Calculations on Sr on Al's site in wurtzite AlN [P63mc] (in its lowest form at each charge) with r2SCAN (remark: not checked against measurements) yield a lowest principal value of the force dipole tensor at defect charge q = +1, Fermi level at the top of the valence band (positive when it dilates the crystal) of 19.1 eV, an elastic dipole tensor, middle principal component, q = +1, E<sub>F</sub> at VBM, positive if the defect expands the lattice of 19.2 eV and an elastic dipole tensor, max. principal value (q = +1, E<sub>F</sub> at VBM, > 0 for expansion) of 25.6 eV.
With LDA, we obtain for a perovskite (SrTiO<sub>3</sub>)_8 cell with 1 Sr missing and W occupying 1 of the Ti positions (lowest arrangement found, stress-free, space group R3, pseudocubic axes a ≤ b ≤ c, single domain at 0 K and fixed strain) (remark: the same calculation in r2SCAN+rVV10 missed its lab check; the cell is polar, so this may be a frozen ferroelectric's response; omits the quantum motion that keeps real SrTiO3 non-polar) a mean static dielectric constant ε<sub>0</sub> of 114, a static ε<sub>r</sub> (E ∥ a) of 114, a total (electronic + ionic) dielectric constant along b of 114 and a static dielectric constant along c of 114.
Calculations on the gas-phase dissociative electron attachment e⁻ + GeH3(tBu) → GeH2(tBu) + H⁻ with CCSD(T)//ωB97X-D3(BJ) (remark: not checked against measurements) yield a thermodynamic threshold energy at 0 K of 2.90 eV.
With RPBE//rev-vdW-DF2, we obtain for the reaction OOH* → OH* + O* on Cu(111) an activation energy from the adsorbed reactant of 0.02 eV.
Calculations on Ru on the Zr site (Ru<sub>Zr</sub>) in baddeleyite (ZrO<sub>2</sub>) (most stable geometry for each charge state) with DD-r2SCAN (remark: not checked against measurements) yield a (+/0) level relative to the valence band maximum of 2.28 eV, a pressure dependence of the (+1/0) level above E<sub>V</sub>, d(E<sub>T</sub> − E<sub>V</sub>)/dP of 6 meV/GPa and a pressure coefficient of the depth of the (+1/0) charge transition level below the conduction band edge of -4 meV/GPa.
With r2SCAN+rVV10, we obtain for the reaction C2H5O* → C2H4 + OH* at a full inhibitor layer of ethanol (bound by EtOH + OH* → C2H5O* + H2O; 3.4 per nm²) on a-SiO<sub>2</sub> with an OH site density of 4.1 sites/nm² (in-plane cell area 1.45 nm²) (remark: one patch of a glass that a learned potential made; the slab has a lower form) a final-state (FS) bond length of the new H–O bond of 0.96 angstrom.
With ωB97M(2) with measured sublimation enthalpies, we obtain for the reaction Ir(C2H4)2Cp(g) + 18 HCOOH(g) → Ir(s) + 27 CO(g) + 31/2 H2(g) + 9 H2O(g) (remark: the same calculation in ωB97M-V missed its lab check) a change in enthalpy on reaction, ΔH, at 298 K of 15.99 eV.
Calculations on gaseous Ir(NH2)3⁺ (cation of: triamidoiridium) with ωB97M-V//ωB97X-D3(BJ) yield a spin degeneracy of the electronic ground state of 2.